Computed values

HgSnNAs (space group P3m1) was studied in B3LYP, where its calculated energy gap equals 0.00 eV. Within SCAN, Ca2WReO6 (space group No. 225) is found to have a calculated energy gap of 0.00 eV. ordered TlIn0.5Ga0.5Se2 (space group No. 121) (+4.5% uniaxial strain along [001]) was studied in HSE06@PBE, where its calculated energy gap equals 1.33 eV. Within r²SCAN+rVV10, ScBi2SbSe6 (space group R3m) is found to have a calculated energy gap of 0.62 eV.